With r2SCAN meta-GGA, we obtain for Y8Rh3Pd21 (space group Fm-3m) a bulk modulus of 140 GPa.

With r2SCAN meta-GGA, we obtain for Cu24Ge7Sb (space group Imm2) a net magnetic moment of 0.00 μB/atom.

With r2SCAN+U ΔSCF, scaled to measurement, we obtain for LiBaAl$_{3}$N$_{4}$ (space group P4$_{2}$/m) an estimated energy of Ce³⁺'s lowest 4f-5d absorption of 2.15 eV.

With HSE06 hybrid DFT, we obtain for Ca$_{9}$Y$_{2}$O$_{12}$ (space group C2/m) a formation energy of -3.11 eV/atom.

With r2SCAN meta-GGA, we obtain for Li$_{2}$Mg$_{3}$Ti$_{5}$O$_{3}$N$_{5}$F$_{2}$ (space group P4/mmm) a volume of 9.2 Å³/atom.

With r2SCAN meta-GGA, we obtain for Gd$_{3}$BiO$_{3}$ (space group C2/m) a largest atomic moment of 6.86 μB, a magnetisation of 0.00 T and a lead of parallel spins over the best other order of -9 meV per magnetic atom.

With r2SCAN+rVV10, we obtain for In3AsSe3 (space group Pmn21) a formation energy of -0.57 eV/atom.

With r2SCAN meta-GGA, we obtain for the La$_{2}$RhCu$_{2}$(010) surface (space group Cmcm) a work function of 2.48 eV.

Calculations on Sr$_{3}$AlHO$_{4}$ (space group I4/mcm) with r2SCAN meta-GGA yield a formation energy of -2.77 eV/atom.

With HSE06 with spin-orbit coupling, we obtain for Be$_{4}$AlSi$_{2}$C$_{4}$N (space group P3m1) an excess of the least direct gap over the band gap by HSE06 with spin-orbit coupling of 1.78 eV and a narrowing of HSE06's band gap by spin-orbit coupling of 0.00 eV.

With r2SCAN0, we obtain for BaPd7ClF15 (space group R3) a volume of 13.8 Å³/atom.

With r2SCAN+U+rVV10, we obtain for the (001) surface of W5Re2O22 (space group C2) a semilocal ionisation energy of 8.82 eV and a semilocal electron affinity of 6.30 eV.